When the reaction F* + HfCl4 → Cl* + HfFCl3 at a full inhibitor layer of aniline (bound by aniline → aniline*; 3.3 per nm²) on non-crystalline HfO2 with an areal fluorine density of 6.7 atoms nm⁻² (lateral cell area: 1.19 nm²) is calculated with r2SCAN+rVV10 (remark: one patch of a glass that a learned potential made; the slab has a lower form), the reacting Hf-F distance at the transition state (shorter of two) is 1.97 Å, the reacting Hf-F distance at the transition state (longer of two) is 2.96 Å, the reacting Cl-Hf distance at the transition state (shorter of two) is 2.52 Å and the reacting Cl-Hf distance at the transition state (longer of two) is 2.89 Å.
When (cyclopentadienyl)tris(dimethylamido)hafnium adsorbed on a full inhibitor layer of (dimethylamino)trimethylsilane (bound by SiMe3(NMe2) → SiC5H14N* + ½ H2; 1.9 per nm²) on Ru(0001) (clean surface) (1.57 nm² slab cell, gas phase at 10 Pa) is calculated with transition-state theory on r2SCAN+rVV10 (remark: not checked against measurements; with estimated vibrations), the log10 of the equilibrium fractional coverage by the intact molecule, ignoring reactions (250 °C) is -8.6.
We ran transition-state theory on HSE06-D3(BJ)//r2SCAN+rVV10 on the reaction O-H* + Cu(dmap)2 → O-Cu(dmap)* + Hdmap (Cu(dmap)2 = bis(1-dimethylamino-2-propoxo)copper) on amorphous SiO2 surface with an OH density of 4.1 nm⁻² (1.45 nm² slab cell, gas phase at 10 Pa) (remark: not checked against measurements; one patch of a glass that a learned potential made; the slab has a lower form) and found that its Arrhenius activation energy of desorption of the gaseous product (250 °C) is 0.90 eV and its log10 of the rate constant of desorption of the gaseous product in s⁻¹ (250 °C) is 10.5.
When MoCl5 adsorbed on a full inhibitor layer of benzaldehyde (bound by benzaldehyde → benzaldehyde*; 2.2 per nm²) on bare TiN(100) (1.78 nm² cell, gas at 10 Pa) is calculated with transition-state theory on optB88-vdW//r2SCAN+rVV10 (remark: not checked against measurements; with estimated vibrations), the log10 of the equilibrium fractional coverage by the intact molecule, ignoring reactions (400 °C) is 0.0.
We ran rev-vdW-DF2//r2SCAN+rVV10 on the reaction Hf(NMe2)4 → C8H23HfN4* + H* (by C-H scission, on the surface's metal atoms; Hf(NMe2)4 = tetrakis(dimethylamido)hafnium) at a full inhibitor layer of (dimethylamino)trimethylsilane (bound by SiMe3(NMe2) → SiC3H9* + C2H6N*; 1.2 per nm²) on (110) face of tungsten with a half monolayer of atomic oxygen adsorbed in threefold hollow positions (2×1 periodicity) (lateral cell area: 1.70 nm²) (remark: not checked against measurements; a product has no bond to the surface, and might desorb) and found that its reaction energy (from the separated reactants to the adsorbed products) is -0.04 eV.